First-principles data

cubic Ca(111) on hexagonal CaIn₂P₂(0001), lattice match 3 by r²SCAN+rVV10 with HSE06 band edges (remark: this method failed a lab check: a barrier's change between two metals on one substrate) → n-type Schottky barrier height 1.02 eV, p-type Schottky barrier height 0.119 eV
hexagonal WN(0001) on α-SeO₂(100) by r²SCAN+rVV10 with HSE06 band edges (remark: this method failed a lab check: a barrier's change between two metals on one substrate) → n-type Schottky barrier height 2.51 eV, p-type Schottky barrier height 2.51 eV